First-principles data

[PBEsol] tetragonal Rh₂ZnCoBi₈ in I4/mmm: crystal density = 11.24 g/cm³, mean nearest-neighbour distance = 2.851 Å, lattice constant a = 6.682 Å, c lattice constant = 13.25 Å, mean bond length between the Co site and its 8 nearest neighbours = 2.834 Å
[r²SCAN] trigonal NiAgCuAl₅ in P3m1: crystal density = 5.083 g/cm³, mean nearest-neighbour distance = 2.448 Å, lattice constant a = 4.218 Å, c lattice constant = 7.741 Å, mean bond length between the Ni site and its 11 nearest neighbours = 2.612 Å
[r2SCAN+D3(BJ)] triclinic C₇H₆IN₃O₄S₂ in P1: crystal density = 2.384 g/cm³, mean nearest-neighbour distance = 1.267 Å, lattice constant a = 4.841 Å, b lattice parameter = 6.599 Å, c lattice constant = 9.001 Å, average first-shell bond length around the I site = 2.091 Å
[PBEsol] tetragonal Co₂FePd in P4/nmm: crystal density = 9.848 g/cm³, mean nearest-neighbour distance = 2.439 Å, lattice constant a = 2.778 Å, c lattice constant = 12.24 Å, mean bond length between the Fe site and its 12 nearest neighbours = 2.521 Å